Stillinger-Weber (force field) gives Cd4HgSe2Te3 (space group R3m) a volume of 31.4 Å3/atom.

HSE06 predicts that Sr3CaGa2 (space group P4/mmm, #123) has a volume of 35.9 Å3/atom.